DFT results

According to r2SCAN, Fe$_3$NiPt$_4$ (I4/mmm, No. 139) has a density of electronic states g(E) within roughly 0.4 eV on either side of the Fermi level of 0.600 states/eV per atom, a spin polarisation near the Fermi level of -52.32 %, a largest on-site spin moment of 3.468 Bohr magnetons and a M$_{orb}$ for the most magnetic atomic species of 0.065 Bohr magnetons.

At the EV93 level, Ag2PbSe3 (Cmc21) shows a density of electronic states g(E) within roughly 0.4 eV on either side of the Fermi level of 0.443 states/eV per atom.

According to PBEsol, Ca$_2$Pt$_2$Zn (Immm, No. 71) has a density of electronic states g(E) within roughly 0.4 eV on either side of the Fermi level of 0.387 states/eV per atom.

At the MGGAC level, CdHgTe$_2$ (P4/mmm, No. 123) (SL with (m, n) = (1, 1)) shows a density of electronic states g(E) within roughly 0.4 eV on either side of the Fermi level of 0.357 states/eV per atom.

According to AM05, Fe$_2$GeMn (P4/mmm, No. 123) has a density of electronic states g(E) within roughly 0.4 eV on either side of the Fermi level of 0.818 states/eV per atom, a spin polarisation near the Fermi level of -13.70 % and a largest on-site spin moment of 2.282 Bohr magnetons.

At the r2SCAN level, HgCu2SbSe4 (I-42m) (remark: doubtful: the average over energy may be far from the value at the Fermi level itself, and can even change the other way) shows a density of electronic states g(E) within roughly 0.4 eV on either side of the Fermi level of 0.319 states/eV per atom.

According to MS-B86bl, α-titanium (P6$_3$/mmc, No. 194) has a density of electronic states g(E) within roughly 0.4 eV on either side of the Fermi level of 1.198 states/eV per atom.

At the r2SCAN level, AlPtY$_2$ (Amm2, No. 38) shows a density of electronic states g(E) within roughly 0.4 eV on either side of the Fermi level of 0.850 states/eV per atom.

At the LAK level, AlMo$_6$Pt (P$\bar{4}$m2, No. 115) (SL with (m, n) = (2, 2)) shows a density of electronic states g(E) within roughly 0.4 eV on either side of the Fermi level of 0.739 states/eV per atom.

According to HSE06, AgAuCdCuSc$_4$ (R$\bar{3}$m, No. 166) (SL with (m, n) = (2, 2)) has a density of electronic states g(E) within roughly 0.4 eV on either side of the Fermi level of 0.537 states/eV per atom.

At the MGGAC level, Ir$_2$SnZr (Cmcm, No. 63) shows a density of electronic states g(E) within roughly 0.4 eV on either side of the Fermi level of 0.379 states/eV per atom.

At the r2SCAN level, Ge$_4$HfZr (C2/m, No. 12) (SL with (m, n) = (2, 2)) shows a density of electronic states g(E) within roughly 0.4 eV on either side of the Fermi level of 0.291 states/eV per atom.